First-principles data

formula, space group, method, electron mass within layers [m_e], electron density of states mass [m_e], effective density of conduction states at 300 K [per cm³], distance to the next conduction band [eV], hole mass [m_e], hole mass within layers [m_e]
C24H26N2O14Zn2, P-1, r2SCAN+rVV10, 26, 13, 1.2e+21, 1.23, 25, 30
HoSbBr6, C2, r2SCAN+rVV10, 2.4, 3.6, 1.7e+20, 0.05, 2.0, 2.0